DFT results

With LAK on r2SCAN geometries, we obtain for an In atom (bonded to 5 O; to 6 O without the defect; 2.52 Å from the defect) at an O vacancy holding one H (charge +1; as H on metal; the missing O was bonded to 1 In, 1 Ga and 1 Zn; nearest metals Ga at 2.0 Å, Zn at 2.0 Å, In at 2.5 Å, Zn at 3.2 Å and In at 3.4 Å) in am-InGaZnO4 (remark: such values missed their lab check, which had only other elements; a learned potential made the glass) a quadrupole coupling C_Q of ¹¹⁵In of -153 MHz.
Calculations on the reaction O-H* + HfCpCl3 → O-Hf(C5H5)Cl2* + HCl (HfCpCl3 = trichloro(cyclopentadienyl)hafnium) at a full inhibitor layer of acetic acid (bound by AcOH + OH* → C2H3O2* + H2O; 3.4 per nm²) on amorphous SiO2 with 4.1 OH per nm² (1.45 nm² cell, gas at 10 Pa) with transition-state theory on rev-vdW-DF2//r2SCAN+rVV10 (remark: not checked against measurements; an unconfirmed saddle; one patch of a glass that a learned potential made; the slab has a lower form; with estimated vibrations) yield a log10 of the rate constant of the reaction from the adsorbed state in s⁻¹ (250 °C) of -1.8.
With PBEsol ΔSCF on r2SCAN+rVV10 geometries, we obtain for an N atom (in C8H25HfN4; bonded to H, 2 C and Hf; donating an H bond to O) of reacted Hf(NMe2)4 (turned into C8H25HfN4 (with H from the slab, on Hf and O)) on hydroxylated monoclinic HfO2(001), with 7.6 bridging OH per nm² (coverage 0.95 per nm²) (remark: not checked against measurements; other products may be lower) a core-level N 1s binding-energy shift (relative to N bonded to 2 C and Hf in gaseous Hf(NMe2)4) of 1.58 eV.
With rev-vdW-DF2, we obtain for SiH adsorbed on the Mo(110) surface precovered with 6.2 × 10^14 Br atoms/cm² (surface cell area 1.12 nm²) (remark: this method missed its lab check on clean surfaces) a formation energy (against SiH4(g) and H2(g)) of -1.07 eV and a change in adsorption energy from the clean surface (positive if weaker) of 0.43 eV.
With r2SCAN+rVV10//rev-vdW-DF2, we obtain for the reaction Ru(C6H6)* + O* → Ru(cyclo[CCHCHCHCHCH])* + OH* on Ru(10-11) (remark: this method puts whole depositions too far uphill) a reaction energy (each species adsorbed separately) of 0.22 eV.